First-principles data

Within transition-state theory on HSE06-D3(BJ)//r²SCAN+rVV10, the reaction O-SiMe2(OMe)* + O3 → O-SiMe(OMe)(OOOMe)* (oxidant's insertion; following O-H* + SiMe2(OMe)2 → O-SiMe2(OMe)* + MeOH; the grafted Si is bonded to one O of the surface) on α-cristobalite SiO2(101) with single silanols (one OH per surface Si) at 4.9 per nm² (1.63 nm² simulation cell) (remark: not checked against measurements; a lower path may exist; one determinant describes ozone poorly) is found to have a log10 k_ads→TS (k in s⁻¹) at 300 °C of 0.8 and a log10 k_ads→TS (k in s⁻¹) at 400 °C of 2.5.
Within transition-state theory on HSE06-D3(BJ)//r²SCAN+rVV10 with a ωB97M-V cluster correction, the etch step (*N)ZrF3 + HF(g) + H2O(g) → *NH + H2O(g) + ZrF4(g) (HF breaking the last Zr-N back bond, with H2O as the proton's relay; once the site has reacted with 2 HF; Zr in place of the reacting Si atom; the site also has a dative bond to *NH2) on β-Si3N4(0001) with surface group densities of 6.0 nm⁻² for NH2 and 6.0 nm⁻² for NH (lateral cell size: 1.50 nm²) (remark: r2SCAN+rVV10 missed its lab check on barriers; a higher saddle may lie on the way; the products lie above the transition state) is found to have a log10 of the elementary-step rate constant in s⁻¹ from the adsorbed state at T = 25 °C of -7.2, a log10 of the elementary-step rate constant in s⁻¹ from the adsorbed state at T = 250 °C of 1.2 and a log10 of the elementary-step rate constant in s⁻¹ from the adsorbed state at T = 600 °C of 5.6.
The etch step (*Ge)GeBr3 + F(g) → *Ge• + GeBr3F(g) (F• breaking the last Ge-Ge back bond; once the site has reacted with 2 Br2) on Ge(100) 2×1 with both atoms of every dimer bearing one Br (in-plane supercell area: 1.28 nm2) was studied in transition-state theory on HSE06-D3(BJ)//r²SCAN+rVV10 with a ωB97M-V cluster correction (remark: r2SCAN+rVV10 missed its lab check on barriers; includes the strain of a crowded layer; semilocal DFT tends to lower or remove radicals' barriers), where its log10 k_ads→TS (s⁻¹) at 25 °C, adsorbed state as reactant equals 10.9, its log10 k_ads→TS (s⁻¹) at 250 °C, adsorbed state as reactant equals 11.5 and its log10 k_ads→TS (s⁻¹) at 600 °C, adsorbed state as reactant equals 11.8.